| Formula | Space group | System | Method | Remark | Work-function shift Δφ with respect to the clean surface [eV] |
|---|---|---|---|---|---|
| Cu | Fm-3m | Pb solute atom at the (111) surface, substitutional Pb on a first-layer Cu site at the base of the {100}-microfaceted (A) step of unreconstructed (557), terrace width 12.4 Å, Pb spacing 7.6 Å along the step | PBEsol | converged only to about 0.04 eV | -0.04 |